Simulation summary

CuGe4Hf2 in Cmcm by DFT (r2SCAN) => magnetic moment per atom 0.00 Bohr magnetons per atom
PdPtTe3 in R-3m by DFT (r2SCAN) => magnetic moment per atom 0.00 Bohr magnetons per atom
Au2SnY2 in P42/mnm by DFT (r2SCAN) => magnetic moment per atom 0.00 Bohr magnetons per atom
NaGaO2 in Pna21 by DFT (r2SCAN) => magnetic moment per atom 0.00 Bohr magnetons per atom
CsSb2S4 in P-1 by HSE06+D3 => magnetic moment per atom 0.00 Bohr magnetons per atom
Th2Co6B in Fm-3m by DFT (r2SCAN) => magnetic moment per atom 0.28 Bohr magnetons per atom
HfN4Zr2 in Cmcm by r2SCAN+rVV10 => magnetic moment per atom 0.00 Bohr magnetons per atom
GaAl4Sb5 in R3m by r2SCAN+rVV10 => magnetic moment per atom 0.00 Bohr magnetons per atom
CdS4Sb2 in C2/m by hybrid DFT (HSE06) => magnetic moment per atom 0.00 Bohr magnetons per atom
CFLaN2 in Cmcm by rev-vdW-DF2 => magnetic moment per atom 0.00 Bohr magnetons per atom
CaInPd in Pnma by r2SCAN+rVV10 => magnetic moment per atom 0.00 Bohr magnetons per atom
O3RhSr in Pnma by DFT (r2SCAN) => magnetic moment per atom 0.20 Bohr magnetons per atom
Hf3O8Si in P-43m by DFT (r2SCAN) => magnetic moment per atom 0.00 Bohr magnetons per atom
SrGe(BO3)2 in R-3 by DFT (r2SCAN) => magnetic moment per atom 0.00 Bohr magnetons per atom
Ba5Cr5O14 in P-3m1 by r2SCAN+U => magnetic moment per atom 0.00 Bohr magnetons per atom
Bi8Se3 in R-3m by r2SCAN+D4 => magnetic moment per atom 0.00 Bohr magnetons per atom
Cr3Mn8Si8 in Pnma by DFT (r2SCAN) => magnetic moment per atom 0.00 Bohr magnetons per atom
S2SbSc4 in Cmcm by DFT (r2SCAN) => magnetic moment per atom 0.00 Bohr magnetons per atom
S5Sn2Tl2 in C2/c by r2SCAN+rVV10 => magnetic moment per atom 0.00 Bohr magnetons per atom
ilmenite-type MgSnO3 in R-3 by HSE06+D3 => magnetic moment per atom 0.00 Bohr magnetons per atom
MoSeTe in P-3m1 by r2SCAN+rVV10 => magnetic moment per atom 0.00 Bohr magnetons per atom
Ca2GaN in Cmcm by DFT (r2SCAN) => magnetic moment per atom 0.00 Bohr magnetons per atom
CdOPPr in R-3m by r2SCAN+rVV10 (remark: 4f moments left out) => magnetic moment per atom 0.00 Bohr magnetons per atom
Al4Co5Ge in P4/mmm by DFT (PBEsol) (remark: the magnetic order is undecided) => magnetic moment per atom 0.12 Bohr magnetons per atom
CoMnV4O12 in C2/m by r2SCAN+U (remark: the magnetic order is undecided) => magnetic moment per atom 0.11 Bohr magnetons per atom
Hg2Te3Zn in Imm2 by r2SCAN+rVV10 => magnetic moment per atom 0.00 Bohr magnetons per atom
Ga5Ti4 in I4/mmm by DFT (r2SCAN) => magnetic moment per atom 0.00 Bohr magnetons per atom
Ca2Se3Zn in Cc by r2SCAN+rVV10 => magnetic moment per atom 0.00 Bohr magnetons per atom
Mg3Pt4Sc in Pmma by DFT (r2SCAN) => magnetic moment per atom 0.00 Bohr magnetons per atom
Ba2Ga3Sn in Fmmm by DFT (r2SCAN) => magnetic moment per atom 0.00 Bohr magnetons per atom
Al7Au3Ho in R-3c by DFT (PBEsol) (remark: 4f moments left out) => magnetic moment per atom 0.00 Bohr magnetons per atom
In2S2Se2Zn in P-42m by r2SCAN+rVV10 => magnetic moment per atom 0.00 Bohr magnetons per atom